Calculated properties

Q: What does PBEsol on HSE06 geometries give for La on the Zr site complexed with La on the Zr site in zircon (ZrSiO₄) (Q = -1, S = 1/2, point group ~Cs)?
A: The N↑ − N↓ summed over all La atoms is 0.03 electrons, the N↑ − N↓ summed over all O atoms is 0.99 electrons, the N↑ − N↓ summed over all Si atoms is -0.01 electrons and the N↑ − N↓ summed over all Zr atoms is -0.01 electrons.

Q: What does PBEsol on HSE06 geometries give for Mn on La's site in hexagonal La2O3 [P-3m1] (charge +2, spin 1, about C3v symmetry)?
A: The N↑ − N↓ summed over all La atoms is 0.03 electrons, the N↑ − N↓ summed over all Mn atoms is 1.60 electrons and the N↑ − N↓ summed over all O atoms is 0.37 electrons.